amorphous InGaZnO4 of low density (5.53 g/cm³), In atom (with a share of the trapped electrons; neighbours O at 2.20, 2.24, 2.26 and 2.34 Å; nearest metal Zn at 2.70 Å; 3.88 Å from the defect) at interstitial H (charge -1; as a hydroxyl; nearest metals In at 2.5 Å, In at 2.7 Å, Ga at 2.9 Å, In at 3.0 Å and Ga at 3.0 Å) / r2SCAN ΔSCF (remark: not checked against measurements; a learned potential made the glass; it may ionize in a larger cell; metals trap two of the electrons, and in HSE06 such forms are almost never as stable as charge +1; without the cell's charged background, about 0.2 eV higher per unit of positive charge) / In 3d BE shift vs. mean In BE of the defect-free film -0.60 eV